Bi2WO6 (space group P42/mnm), neutral H interstitial, 36-atom cell
functional: AM05
M_tot per cell: 0.999 Bohr magnetons

MgZnSn3O8 (space group Cm), neutral Zn-on-Sn antisite (site 2 of 2), 26-atom cell
functional: r2SCAN
M_tot per cell: 2 Bohr magnetons
highest spin moment of any atom: 0.409 Bohr magnetons

CsMnCl3 (space group Pm-3m), Bi substituting for Mn, 1 in 8
functional: MS-B86bl
M_tot per cell: 4.002 Bohr magnetons
highest spin moment of any atom: 4.508 Bohr magnetons

tetragonal lead titanium oxide, Ru_{Ti}, site fraction 1/8
functional: optB86b-vdW
M_tot per cell: 2.001 Bohr magnetons
highest spin moment of any atom: 1.285 Bohr magnetons

alpha-SrSiO3 (space group C2/c), B substituting for Si (site 1 of 2), 1 in 6
functional: LDA
M_tot per cell: 0.999 Bohr magnetons
highest spin moment of any atom: 0.368 Bohr magnetons

rhombohedral NaGdSe2 (sodium gadolinium selenide) (space group R-3m, no. 166), S_{Se}, x_S = 25%
functional: TASK
M_tot per cell: 14 Bohr magnetons
highest spin moment of any atom: 6.772 Bohr magnetons

rhombohedral GaAl6Sb7 (gallium aluminum antimonide) (space group R3m, no. 160), V_{Sb}⁰ (site 2 of 7), cell size N_atoms = 42
functional: optB88-vdW
remark: doubtful
M_tot per cell: 0.151 Bohr magnetons
highest spin moment of any atom: 0.011 Bohr magnetons

orthorhombic perovskite potassium niobium oxide, Zr_{Nb}, site fraction 1/8
functional: r2SCAN
remark: doubtful: the moment doesn't fit the electron count, so bands are partly filled on this k-mesh
M_tot per cell: 0.555 Bohr magnetons
highest spin moment of any atom: 0.044 Bohr magnetons

monoclinic SrBi2O4 (strontium bismuth oxide) (space group C2/m, no. 12), Rh_{Bi} (site 2 of 2), site fraction 1/8
functional: LDA
M_tot per cell: 2 Bohr magnetons
highest spin moment of any atom: 1.155 Bohr magnetons

Sn2F3Cl (space group P213), Se substituting for Cl, 1 in 4
functional: LDA
remark: doubtful
M_tot per cell: 0.250 Bohr magnetons
highest spin moment of any atom: 0.078 Bohr magnetons

ilmenite-type VCuO3 (space group R-3, no. 148), Ag_{V}, site fraction 1/8
functional: r2SCAN
remark: doubtful: the moment doesn't fit the electron count, so bands are partly filled on this k-mesh
M_tot per cell: 0.891 Bohr magnetons
highest spin moment of any atom: 0.495 Bohr magnetons

tetragonal CuRbCs4O2Se (space group P4/mmm, no. 123), Ba_{Rb}, site fraction 1/4
functional: PBEsol
M_tot per cell: 0.926 Bohr magnetons
highest spin moment of any atom: 0.009 Bohr magnetons

wurtzite cadmium(II) sulfide (space group P63mc, no. 186), Cu_{Cd}, site fraction 1/18
functional: PBEsol
remark: doubtful
M_tot per cell: 0.256 Bohr magnetons
highest spin moment of any atom: 0.092 Bohr magnetons

stibnite antimony(III) sulfide (space group Pnma, no. 62), C_{S} (2-fold site), site fraction 1/24
functional: r2SCAN
remark: doubtful: the moment doesn't fit the electron count, so bands are partly filled on this k-mesh
M_tot per cell: 1.556 Bohr magnetons
highest spin moment of any atom: 0.571 Bohr magnetons

tetragonal tribarium silicate (space group I4/mcm, no. 140), Ni_{Si}, site fraction 1/4
functional: PBEsol
M_tot per cell: 4 Bohr magnetons
highest spin moment of any atom: 1.831 Bohr magnetons

monoclinic sodium strontium orthoborate (space group P21/c, no. 14), Pb_{Na}, site fraction 1/8
functional: PBEsol
M_tot per cell: 1 Bohr magnetons
highest spin moment of any atom: 0.139 Bohr magnetons

monoclinic V2MgP2O10 (space group C2/m, no. 12), Fe_{V}, site fraction 1/6
functional: PBEsol
M_tot per cell: 9 Bohr magnetons
highest spin moment of any atom: 3.378 Bohr magnetons

cubic lithium orthoniobate (space group I-43m, no. 217), P_{O} (next to 3 Li and 3 Nb), site fraction 1/16
functional: mTASK
M_tot per cell: 1 Bohr magnetons
highest spin moment of any atom: 0.357 Bohr magnetons

rhombohedral MgNi2IrO6 (magnesium nickel iridium oxide) (space group R3, no. 146), Ar_{i}⁰, cell size N_atoms = 40
functional: BEEF-vdW
remark: doubtful
M_tot per cell: 6 Bohr magnetons
highest spin moment of any atom: 1.010 Bohr magnetons

trigonal InGaAl6N8 (indium gallium aluminum nitride) (space group P3m1, no. 156), Si_{Al} (site 5 of 6), x_Si = 16.7%
functional: PBEsol
remark: doubtful
M_tot per cell: 0.228 Bohr magnetons
highest spin moment of any atom: 0.052 Bohr magnetons

triclinic Al3In3P4Sb2 (space group P1, no. 1), Sb_{i}⁰, cell size N_atoms = 48
functional: LDA
remark: doubtful
M_tot per cell: 0.000 Bohr magnetons
highest spin moment of any atom: 0.000 Bohr magnetons

orthorhombic lithium iron silicate (space group Pmn21, no. 31), Cr_{Fe}, site fraction 1/4
functional: r2SCAN+rVV10
M_tot per cell: 16 Bohr magnetons
highest spin moment of any atom: 3.403 Bohr magnetons

In3Ga5Se8 (space group P3m1), neutral Ga vacancy (site 3 of 5), 64-atom cell
functional: r2SCAN+D3(BJ)
remark: doubtful: the moment doesn't fit the electron count, so bands are partly filled on this k-mesh
M_tot per cell: 0.779 Bohr magnetons
highest spin moment of any atom: 0.069 Bohr magnetons

hexagonal Y3NaSiS7 (space group P63, no. 173), Na_{i}⁰, cell size N_atoms = 24
functional: PBEsol
remark: doubtful
M_tot per cell: 0.343 Bohr magnetons
highest spin moment of any atom: 0.046 Bohr magnetons

orthorhombic CsAlSe2 (cesium aluminum selenide) (space group Ama2, no. 40), Cd_{Al}, site fraction 1/8
functional: PBEsol
M_tot per cell: 0.981 Bohr magnetons
highest spin moment of any atom: 0.082 Bohr magnetons

Zn25Fe2Se27 (space group R3m), far pair
functional: PBEsol
M_tot per cell: 8 Bohr magnetons
highest spin moment of any atom: 3.204 Bohr magnetons

cubic Ac2VAlO6 (actinium vanadium aluminum oxide) (space group Fm-3m, no. 225), Cd_{Al}, site fraction 1/4
functional: r2SCAN
M_tot per cell: 7 Bohr magnetons
highest spin moment of any atom: 1.908 Bohr magnetons

Mg3BN3 (space group P63/mmc), Zr substituting for Mg (3-fold site), 1 in 18
functional: PBEsol
remark: doubtful
M_tot per cell: 0.237 Bohr magnetons
highest spin moment of any atom: 0.055 Bohr magnetons

rhombohedral ScIn3GaN5 (scandium indium gallium nitride) (space group R3m, no. 160), V_{In}⁰ (site 2 of 3), cell size N_atoms = 30
functional: LDA
M_tot per cell: 3 Bohr magnetons
highest spin moment of any atom: 0.693 Bohr magnetons

In7NiSe8 (space group P3m1), close pair
functional: r2SCAN+rVV10
M_tot per cell: 4 Bohr magnetons
highest spin moment of any atom: 1.408 Bohr magnetons

trigonal potassium sulphite (space group P-3m1, no. 164), Cl_{O}, site fraction 1/18
functional: TASK
M_tot per cell: 1 Bohr magnetons
highest spin moment of any atom: 0.358 Bohr magnetons

Cu2ZnSnS4 (space group I-42m), Ru substituting for Cu, 1 in 8
functional: MS0
M_tot per cell: 2.927 Bohr magnetons
highest spin moment of any atom: 1.835 Bohr magnetons